DFT results

r2SCAN+rVV10 run on clean (110) surface of tungsten, reaction C6H6N* + H2 → aniline + H* at a full inhibitor layer of aniline (bound by aniline → C6H6N* + ½ H2; 2.7 per nm²), lateral cell area: 1.48 nm² (remark: this method missed its lab check on layers' densities and losses) finished: surface reaction barrier starting from the adsorbed state = 0.79 eV, E_TS relative to the separated reactants = 0.71 eV, max ΔE‡ from a minimum on the path = 2.05 eV, reaction energy before product desorption, relative to the separated reactants = -0.42 eV, ΔE, separated reactants → separated products = 2.09 eV, product desorption energy = 2.52 eV
transition-state theory on optB88-vdW//r2SCAN+rVV10 run on clean (111) surface of copper, reaction HfCl4 → HfCl3* + Cl* at a full inhibitor layer of butyltrihydroxysilane (bound by Si(nBu)(OH)3 → SiC4H11O3* + ½ H2; 5.4 per nm²), 1.48 nm² supercell, gas pressure 10 Pa (remark: not checked against measurements; from a constrained structure, not a true saddle; includes a rearrangement of the surface; other bonds change too; the product can fall back, so it assumes a further step that takes 1 s; the reference layer relaxed to a lower form; the top may be a constrained point on the way into the layer; with estimated vibrations) finished: log10 of the site-normalized net reaction rate in s⁻¹ at 150 °C, with competing channels neglected = -18.5, log10 of the site-normalized net reaction rate in s⁻¹ at 250 °C, with competing channels neglected = -17.2, log10 of the site-normalized net reaction rate in s⁻¹ at 350 °C, with competing channels neglected = -16.4
r2SCAN+rVV10 run on NH-covered TiN(111) with one group on every site that the next nitrogen layer would occupy, reaction N-H* + RuCp2 → N-Ru(C5H5)* + CpH (RuCp2 = bis(cyclopentadienyl)ruthenium), lateral cell area: 0.93 nm² (remark: not checked against measurements) finished: ΔE, separated reactants → separated products = 0.91 eV
transition-state theory on r2SCAN+rVV10 run on amorphous HfO2 with 6.7 OH per nm², (cyclopentadienyl)trimethoxohafnium adsorbed on a full inhibitor layer of acetic acid (bound by AcOH + OH* → C2H3O2* + H2O; 6.7 per nm²), less one molecule per cell,, 1.19 nm² cell, gas at 10 Pa (remark: not checked against measurements; one patch of a glass that a learned potential made; with estimated vibrations) finished: log10 of the equilibrium site occupancy (fraction of sites) by the intact molecule at 250 °C, neglecting reactions = -6.6
transition-state theory on rev-vdW-DF2//r2SCAN+rVV10 run on amorphous Al2O3 with 7.2 F per nm², reaction Mo(PhEt)2 → Mo(PhEt)* + PhEt (Mo(PhEt)2 = bis(ethylbenzene)molybdenum), 2.22 nm² cell, gas at 10 Pa (remark: this method missed its lab check on sticking probabilities; a higher saddle may lie on the way; a lower path may exist; a structure isn't fully relaxed; one patch of a glass that a learned potential made; the saddle covers only part of the step; the slab has a lower form) finished: base-10 logarithm of the reactive sticking coefficient, 250 °C = -16.2
ωB97M-V//r2SCAN+rVV10 run on Si0.5Ge0.5(100), with OH on each dimer's Si and H on its Ge, on alternate sides of the row, reaction O-H* + HfCl4 → O-HfCl3* + HCl at a full inhibitor layer of (dimethylamino)trimethylsilane (bound by SiMe3(NMe2) + H* → SiC3H9* + C2H7N; 3.3 per nm²), less one molecule per cell,, 1.22 nm² cell (remark: not checked against measurements; one random arrangement of the alloy) finished: E_TS relative to the separated reactants = -0.36 eV, surface reaction barrier starting from the adsorbed state = 0.97 eV, shift of the transition-state energy by the inhibitor, inhibited less uninhibited surface, each at its best site = 0.08 eV, reaction energy before product desorption, relative to the separated reactants = -0.60 eV, ΔE, separated reactants → separated products = -0.33 eV
transition-state theory on r2SCAN+rVV10 run on clean (111) surface of rhodium, reaction [C6H5N]H* + Ru(EtCp)2 → [C6H5N]Ru(EtCp)* + EtCpH (Ru(EtCp)2 = bis(ethylcyclopentadienyl)ruthenium) at a full inhibitor layer of aniline (bound by aniline → C6H6N* + ½ H2; 3.0 per nm²), 0.99 nm² supercell, gas pressure 10 Pa (remark: not checked against measurements; crowded by its periodic images; r2SCAN+rVV10's magnetism here may be an artefact; with estimated vibrations) finished: log10 of the site-normalized net reaction rate in s⁻¹ at 150 °C, with competing channels neglected = -20.3, log10 of the site-normalized net reaction rate in s⁻¹ at 250 °C, with competing channels neglected = -16.0, log10 of the site-normalized net reaction rate in s⁻¹ at 350 °C, with competing channels neglected = -13.5
transition-state theory on rev-vdW-DF2//r2SCAN+rVV10 run on disordered RuO2/Ru(0001) with 3.8 OH nm⁻², a stand-in for ruthenium's native oxide, tetrakis(dimethylamido)hafnium adsorbed on a full inhibitor layer of bis(dimethylamino)dimethylsilane (bound by SiMe2(NMe2)2 + H* → SiC4H12N* + C2H7N; 1.9 per nm²), less one molecule per cell,, lateral cell area: 1.57 nm² (remark: not checked against measurements; its electronic state is in doubt; one patch of a glass that a learned potential made; with estimated vibrations) finished: activation energy of non-dissociative desorption at 250 °C (Arrhenius) = 1.56 eV, log10 of the rate coefficient for molecular desorption in s⁻¹ at 150 °C = 3.6, log10 of the rate coefficient for molecular desorption in s⁻¹ at 250 °C = 7.2, log10 of the rate coefficient for molecular desorption in s⁻¹ at 350 °C = 9.6
HSE06-D3(BJ)//r2SCAN+rVV10 run on a-Si3N4 with an areal density of 4.3 per nm² for NH2 and 4.3 per nm² for NH, reaction [C8H17O3P]H* + MoO2Cl2 → [C8H17O3P]MoO2Cl* + HCl at a full inhibitor layer of octylphosphonic acid (bound by OctPO3H2 + NH2* → PC8H18O3* + NH3; 4.3 per nm²), less one molecule per cell,, lateral cell area: 1.16 nm² (remark: not checked against measurements; an unconfirmed saddle; its edge-sharing tetrahedra may be unusually reactive; one patch of a glass that a learned potential made; the reference layer relaxed to a lower form; the slab has a lower form) finished: E_TS relative to the separated reactants = -0.06 eV, surface reaction barrier starting from the adsorbed state = 0.55 eV
transition-state theory on optB88-vdW//r2SCAN+rVV10 (no better than guessing on published processes) run on bare Ru(0001) versus α-cristobalite SiO2(101) with 4.9 Si-H per nm², initial uptake of (1-ethyl-1,4-cyclohexadiene)(ethylbenzene)ruthenium with no inhibitor, precursor gas at 10 Pa (remark: r2SCAN+rVV10 missed its lab check on sticking probabilities; first steps on ideal surfaces, not a film's selectivity; this approach missed its lab check on selectivity; uptake on H-terminated cristobalite is rough; uptake on Ru(0001) may be too high) finished: log10 of the uptake rate on Ru(0001) over that on H-terminated cristobalite (150 °C) = 13.2, log10 of the uptake rate on Ru(0001) over that on H-terminated cristobalite (250 °C) = 11.5, log10 of the uptake rate on Ru(0001) over that on H-terminated cristobalite (350 °C) = 10.4
r2SCAN+rVV10 run on wurtzite CoO(0001) with 5.7 bridging OH per nm² (a model of native cobalt oxide), reaction O-H* + MoO2Cl2 → O-MoO2Cl* + HCl at a full inhibitor layer of 3-hexyne (bound by hexyne + H* → C6H11*; 2.8 per nm²), lateral cell area: 1.40 nm² (remark: not checked against measurements; a higher saddle may lie on the way; an unconfirmed saddle) finished: E_TS relative to the separated reactants = 0.65 eV, surface reaction barrier starting from the adsorbed state = 1.14 eV, shift of the transition-state energy by the inhibitor, inhibited less uninhibited surface, each at its best site = 2.29 eV
rev-vdW-DF2//r2SCAN+rVV10 run on bare cubic TaN(100), distorted, MoO2Cl2 adsorbed on a full inhibitor layer of pyridine (bound by pyridine → C5H4N* + ½ H2; 5.2 per nm²), 1.54 nm² cell (remark: not checked against measurements; the adsorbed precursor is ionized, so this holds only at about one per cell; the ideal slab's distortion is peculiar to this cell; the reference layer relaxed to a lower form) finished: energy change on adsorption of the intact molecule (negative if bound) = -1.03 eV
transition-state theory on rev-vdW-DF2//r2SCAN+rVV10 run on clean (110) surface of molybdenum, reaction HfCp2Me2 → HfC6H8* + C5H5* + CH3* (in which further bonds part too; HfCp2Me2 = bis(cyclopentadienyl)dimethylhafnium), 1.12 nm² supercell, gas pressure 10 Pa (remark: this method missed its lab check on sticking probabilities; a higher saddle may lie on the way; other bonds change too; the adsorbed molecule has a nearly broken bond; the saddle covers only part of the step; with estimated vibrations) finished: log10 of the site-normalized net reaction rate in s⁻¹ at 150 °C, with competing channels neglected = 4.1, log10 of the site-normalized net reaction rate in s⁻¹ at 250 °C, with competing channels neglected = 4.1, log10 of the site-normalized net reaction rate in s⁻¹ at 350 °C, with competing channels neglected = 4.1, log10 of the site-normalized net reaction rate in s⁻¹ at 450 °C, with competing channels neglected = 4.0
transition-state theory on rev-vdW-DF2//r2SCAN+rVV10 run on amorphous MoO3 with 4.1 OH per nm² (a model of molybdenum's native oxide), carrying the product of O-H* + Ru(tmm)(CO)3 → O-Ru(CO)3(tmm·H)*, H2 adsorbed, 1.46 nm² cell, gas at 10 Pa (remark: not checked against measurements; one patch of a glass that a learned potential made) finished: log10 of the equilibrium site occupancy (fraction of sites) by the intact molecule at 250 °C, neglecting reactions = -6.0
transition-state theory on optB88-vdW//r2SCAN+rVV10 (no better than guessing on published processes) run on pristine RuO2(110) against an amorphous HfO2 surface carrying 6.7 OH groups per nm², initial uptake of tetrakis(dimethylamido)hafnium with no inhibitor, precursor gas at 10 Pa (remark: r2SCAN+rVV10 missed its lab check on sticking probabilities; first steps on ideal surfaces, not a film's selectivity; one patch of a glass that a learned potential made; this approach missed its lab check on selectivity; uptake on RuO2(110) may be too high) finished: decades of uptake selectivity, RuO2(110) over HfO2, at 150 °C = 0.0, decades of uptake selectivity, RuO2(110) over HfO2, at 250 °C = 0.0, decades of uptake selectivity, RuO2(110) over HfO2, at 350 °C = 0.0
transition-state theory on r2SCAN+rVV10 run on α-cristobalite SiO2(101) with 4.9 NH2 per nm², methoxo(methyl)bis(methylcyclopentadienyl)hafnium adsorbed, 1.63 nm² cell (remark: not checked against measurements; the slab has a lower form; the surface is metastable, as it has a lower form) finished: activation energy of non-dissociative desorption at 250 °C (Arrhenius) = 0.85 eV, log10 of the frequency factor for molecular desorption in s⁻¹ at 250 °C = 18.6, log10 of the rate coefficient for molecular desorption in s⁻¹ at 150 °C = 8.5, log10 of the rate coefficient for molecular desorption in s⁻¹ at 250 °C = 10.4, log10 of the rate coefficient for molecular desorption in s⁻¹ at 350 °C = 11.7, log10 of the rate coefficient for molecular desorption in s⁻¹ at 450 °C = 12.6
transition-state theory on optB88-vdW//r2SCAN+rVV10 run on (2×1)-reconstructed Si(100) with each dimer capped by one OH and one H (OH groups all on the same side of the row), (cyclopentadienyl)tris(dimethylamido)hafnium adsorbed, 1.18 nm² supercell, gas pressure 10 Pa (remark: not checked against measurements) finished: log10 of the equilibrium site occupancy (fraction of sites) by the intact molecule at 250 °C, neglecting reactions = -6.5
optB88-vdW//r2SCAN+rVV10 run on clean (0001) surface of ruthenium, bis(ethylcyclopentadienyl)ruthenium adsorbed on a full inhibitor layer of CF3C2H4SH (bound by CF3C2H4SH → C3H4SF3* + ½ H2; 5.7 per nm²), lateral cell area: 1.57 nm² (remark: not checked against measurements) finished: energy change on adsorption of the intact molecule (negative if bound) = -0.75 eV
RPBE//r2SCAN+rVV10 run on bare Pt(111), reaction Ru(cymene)(chd) → Ru(chd)* + cymene* (Ru(cymene)(chd) = (1,3-cyclohexadiene)(p-cymene)ruthenium), 1.07 nm² cell (remark: not checked against measurements; its electronic state is in doubt) finished: reaction energy before product desorption, relative to the separated reactants = 0.47 eV
transition-state theory on r2SCAN+rVV10 (no better than guessing on published processes) run on TiN(111) with a full O layer on the sites of the next N layer and one third of the O terminated by H, versus amorphous SiO2 (4.1 OH/nm²), initial uptake of dicarbonyl(cyclopentadienyl)cobalt with no inhibitor, precursor gas at 10 Pa (remark: this method missed its lab check on sticking probabilities; first steps on ideal surfaces, not a film's selectivity; one patch of a glass that a learned potential made; the slab has a lower form; this approach missed its lab check on selectivity; uptake on SiO2 may be too low; uptake on oxidised TiN is rough) finished: log₁₀ of the uptake-rate ratio of oxidized TiN to SiO2 at 150 °C = 11.8, log₁₀ of the uptake-rate ratio of oxidized TiN to SiO2 at 250 °C = 10.2, log₁₀ of the uptake-rate ratio of oxidized TiN to SiO2 at 350 °C = 8.8
r2SCAN+rVV10 run on hydroxylated (0001) face of hexagonal wurtzite ZnO with OH in bridging positions at 5.6 groups per nm², tricarbonyl(trimethylenemethane)ruthenium adsorbed, lateral cell area: 1.08 nm² (remark: a lower, reacted state exists; includes a rearrangement of the surface; the polar slab has an unscreened field) finished: minimum H(molecule)–Zn(surface) distance = 2.56 Å, net Bader charge on the adsorbed molecule = -0.05 e